Calculated properties

Within r2SCAN, a (001)-oriented ThV4O12 surface (space group Pbcn) is found to have a surface energy per unit area of 0.50 J/m^2.

Within r2SCAN, the (001) surface of YAlO (space group P4/nmm) is found to have a surface energy per unit area of 1.01 J/m^2.

a (112)-oriented Sn2GeSi surface (space group I-42d) was studied in r2SCAN (remark: may be polar), where its surface energy per unit area equals 0.97 J/m^2.

a (10-11)-oriented Ga2S surface (space group P63/mmc) was studied in r²SCAN+rVV10, where its surface energy per unit area equals 0.39 J/m^2.

Within r2SCAN, the (0001) surface of MgB2O4 (space group R-3) is found to have a surface energy per unit area of 0.56 J/m^2.

a (101)-oriented Zr2CoNiGeSb surface (space group P21/m) was studied in r2SCAN, where its surface energy per unit area equals 1.45 J/m^2.

Within r2SCAN, a (001)-oriented ZnBiSb surface (space group P41212) is found to have a surface energy per unit area of 0.23 J/m^2.

The (11-20) surface of Li2InAl (space group R-3m) was studied in r2SCAN, where its surface energy per unit area equals 0.69 J/m^2.

Within r²SCAN+rVV10, a (0001)-oriented KSrCu2Sb2 surface (space group P-3m1) is found to have a surface energy per unit area of 0.54 J/m^2.

The (001) surface of EuBe8As2P4 (space group Immm) was studied in r²SCAN+rVV10, where its surface energy per unit area equals 1.04 J/m^2.

Within r2SCAN, a (101)-oriented TaCu3Po4 surface (space group Fmm2) is found to have a surface energy per unit area of 0.33 J/m^2.

a (210)-oriented Si2TeS3 surface (space group P21/c) was studied in r²SCAN+rVV10, where its surface energy per unit area equals 0.43 J/m^2.

a (110)-oriented LaNiH4 surface (space group Cmcm) (no spin) was studied in r2SCAN, where its surface energy per unit area equals 0.89 J/m^2.

a (130)-oriented NaLi2Zr3Se4S2 surface (space group Fddd) was studied in r2SCAN, where its surface energy per unit area equals 0.40 J/m^2.

Within r2SCAN, a (01-1)-oriented Cu2ZnSnSeS3 surface (space group P1) is found to have a surface energy per unit area of 0.45 J/m^2.

Within r2SCAN, a (010)-oriented YOF surface (space group P2/c) is found to have a surface energy per unit area of 1.07 J/m^2.

Within r²SCAN+U, a (11-1)-oriented Cs7Cu7O12(O2)2 surface (space group C2/m) (remark: may be polar) is found to have a surface energy per unit area of 0.20 J/m^2.

a (0001)-oriented Y2ZrBeB5 surface (space group P-6m2) was studied in r2SCAN, where its surface energy per unit area equals 2.24 J/m^2.

Within r2SCAN, a (100)-oriented ZnSb2 surface (space group Pna21) is found to have a surface energy per unit area of 0.32 J/m^2.

Within r2SCAN, the (10-10) surface of W2ReC3 (space group P63/mmc) is found to have a surface energy per unit area of 3.43 J/m^2.

a (001)-oriented Sc2PS surface (space group P4/mmm) was studied in r2SCAN, where its surface energy per unit area equals 0.77 J/m^2.

The (001) surface of PON (space group I212121) was studied in r2SCAN, where its surface energy per unit area equals 1.42 J/m^2.

Within r2SCAN, a (10-11)-oriented YTiTaO6 surface (space group P312) is found to have a surface energy per unit area of 0.94 J/m^2.

a (110)-oriented LiVO3 surface (space group P21/c) was studied in r2SCAN, where its surface energy per unit area equals 0.37 J/m^2.